Crystal & Space group & Functional & Area fraction of {001} facets in the Wulff shape [%] \\
\hline
Ba7Sb3O2 & I4/mmm & r²SCAN & 27 \\